compound; case; theory; internuclear separation R(Zr–H) [angstrom]; internuclear separation R(Zr–F) [angstrom]; fluorine–zirconium–hydrogen angle [°]
gaseous ZrHF⁺; doublet, cation of: fluorohydridozirconium; ωB97X-D3(BJ); 1.802; 1.835; 111